Crystal  Space group  Theory  Result
CsNaIn2Si2  P4mm  PET-MAD-S 1.6 (machine-learned potential)  single-crystal elastic constant C44 9.06 GPa; Hill-averaged Poisson ratio 0.280; longitudinal sound speed in the polycrystalline material 2.995 km/s; polycrystalline shear wave velocity 1.655 km/s; Debye temperature from elastic constants 175.3 K
AgAl₃As₂Te₂  P-4m2, #115  PET-OMAD-S (machine-learned potential)  single-crystal elastic constant C44 26.43 GPa; Hill-averaged Poisson ratio 0.323; longitudinal sound speed in the polycrystalline material 4.308 km/s; polycrystalline shear wave velocity 2.205 km/s; Debye temperature from elastic constants 247.4 K
Ge₂LaO₈Ta  I-4, #82  PET-MAD-S 1.6 (machine-learned potential)  single-crystal elastic constant C44 39.81 GPa; Hill-averaged Poisson ratio 0.349; longitudinal sound speed in the polycrystalline material 6.224 km/s; polycrystalline shear wave velocity 2.996 km/s; Debye temperature from elastic constants 446.9 K
C₂SbTeZr₄  P-6m2, #187  PET-OMat-S (machine-learned potential)  single-crystal elastic constant C44 98.22 GPa; Hill-averaged Poisson ratio 0.261; longitudinal sound speed in the polycrystalline material 5.650 km/s; polycrystalline shear wave velocity 3.213 km/s; Debye temperature from elastic constants 404.4 K
Sb₄Se₇Sn  P-3m1, #164  rVV10  single-crystal elastic constant C44 27.25 GPa; Hill-averaged Poisson ratio 0.254
Al₂Hg₂Sr  I4/mmm, #139  MACE-MPA-0 (machine-learned potential)  single-crystal elastic constant C44 18.63 GPa; Hill-averaged Poisson ratio 0.349; longitudinal sound speed in the polycrystalline material 3.193 km/s; polycrystalline shear wave velocity 1.536 km/s; Debye temperature from elastic constants 177.9 K
AgNiScSn  F-43m, #216  DFT (PBEsol)  single-crystal elastic constant C44 58.99 GPa; Drude plasma energy ħω_p averaged over directions 3.767 eV; product of resistivity and electron mean free path, averaged over directions 16.59 10⁻¹⁶ Ω m²; Hill-averaged Poisson ratio 0.391
Ti6N2O  P-31m  SevenNet-0 (machine-learned potential)  single-crystal elastic constant C44 24.25 GPa; Hill-averaged Poisson ratio 0.344; longitudinal sound speed in the polycrystalline material 6.495 km/s; polycrystalline shear wave velocity 3.165 km/s; Debye temperature from elastic constants 459.2 K